formula  case  method  remark  solute–vacancy binding energy for an adjacent Mo vacancy (positive = attraction) [eV]  migration barrier into a neighboring Mo vacancy [eV]  excess activation energy of vacancy-mediated hopping over Mo's own (hop barrier difference less vacancy binding) [eV]
Li-for-Mo substitution in amorphous Mo2C  mean of the per-site values  RPBE on r2SCAN geometries  not checked against measurements; a learned potential made the glass; only 1 site gave a value; sites were chosen for an easy hop of the host's atom  0.36  0.11  -1.02